Computed values

| Compound | Symmetry | Case | Functional | Result |
|---|---|---|---|---|
| Sc4Ir7Ge6 | Im-3m, cubic | Zn_{Ge}, 1 out of 12 | MS-B86bl | density of states N(E) averaged over approximately E_F ± 0.4 eV 0.424 states/eV per atom |
| Ba3NiO5 | I4/mcm, tetragonal | N_{O} (next to 6 Ba), 1 out of 20 | GGA-PBEsol | density of states N(E) averaged over approximately E_F ± 0.4 eV 0.630 states/eV per atom; spin polarisation of the electronic states near the Fermi level -0.45 %; total magnetic moment per cell 11.88 μB; highest spin moment of any atom 1.738 μB |
| BaMgCu2 | R-3m, rhombohedral | Ag_{Mg}, 1 out of 8 | r²SCAN | density of states N(E) averaged over approximately E_F ± 0.4 eV 0.490 states/eV per atom |
| WMoRuNi | Pmmm, orthorhombic | Ni_{W}^{0}, simulation box of 32 atoms | r²SCAN | density of states N(E) averaged over approximately E_F ± 0.4 eV 0.677 states/eV per atom |